Y₆GeSe₂S₃ in No. 12 was studied in r2SCAN meta-GGA, where its mean Y Bader volume equals 15.7 Å^3, its mean Ge Bader volume equals 33.2 Å^3, its mean Se Bader volume equals 31.2 Å^3 and its mean S Bader volume equals 28.0 Å^3.
C₁₇H₂₃NO₄ in No. 1 was studied in r²SCAN+rVV10, where its C 2p electron count per atom (filled states) equals 2.8, its DOS-weighted average of E − E_VBM over occupied C 2p states equals -4.79 eV, its H 1s electron count per atom (filled states) equals 0.7, its DOS-weighted average of E − E_VBM over occupied H 1s states equals -5.34 eV, its O 2p electron count per atom (filled states) equals 4.6 and its DOS-weighted average of E − E_VBM over occupied O 2p states equals -3.91 eV.
Mn₂FeI₆ in No. 12 was studied in r²SCAN+U+rVV10, where its hole DOS effective mass equals 3.9 mₑ, its effective density of states in the valence band at 300 K equals 2e+20 cm⁻³ and its energy offset ΔE to the next same-spin valence band equals 0.01 eV.
Ra₃ZnGe₂O₈ in No. 164 was studied in r2SCAN meta-GGA, where its O 2p electron count per atom (filled states) equals 5.2 and its DOS-weighted average of E − E_VBM over occupied O 2p states equals -1.54 eV.
CuPdCl₄ in No. 2 was studied in r²SCAN+rVV10, where its electron effective mass equals 4.10 mₑ.
RbCd3Br7 in C2/m was studied in r²SCAN+rVV10, where its effective mass of electrons along the crystallographic b axis equals 0.28 mₑ, its electron effective mass along a direction 18° from [101] equals 0.32 mₑ and its electron effective mass along a direction 3° from [101̄] equals 0.46 mₑ.
Sr₄V₄O₁₁ in No. 6 was studied in HSE06 hybrid DFT, where its largest unsigned sphere-projected magnetic moment among vanadium sites equals 1.40 μ_B.
Zr₃Cr₂Ga₆ in No. 59 was studied in r2SCAN meta-GGA, where its average partial charge on zirconium by Bader partitioning equals 1.33 e, its average partial charge on chromium by Bader partitioning equals 0.32 e and its average partial charge on gallium by Bader partitioning equals -0.77 e.
Pd₂Cu₃Zn₃ in No. 47 was studied in r2SCAN meta-GGA, where its mean Pd Bader volume equals 16.5 Å^3, its mean Cu Bader volume equals 12.0 Å^3 and its mean Zn Bader volume equals 11.7 Å^3.
Within r2SCAN meta-GGA, La5RuAg2 in Pbam is found to have a mean La Bader volume of 27.3 Å^3, a mean Ru Bader volume of 33.2 Å^3 and a mean Ag Bader volume of 34.6 Å^3.
Within r2SCAN meta-GGA, BaRh₂Ga₂ in No. 70 is found to have a stiffness coefficient c11 of 80.4 GPa, a stiffness coefficient c12 of 60.5 GPa, a stiffness coefficient c13 of 64.8 GPa, a stiffness coefficient c22 of 152 GPa, a stiffness coefficient c23 of 77.5 GPa and a stiffness coefficient c33 of 143 GPa.
K3ScCr2Se6 in C2/m was studied in r2SCAN meta-GGA, where its first-neighbor distance r(Cr–Se) equals 2.60 Å, its first-neighbor distance r(Sc–Se) equals 2.71 Å and its first-neighbor distance r(K–Se) equals 3.19 Å.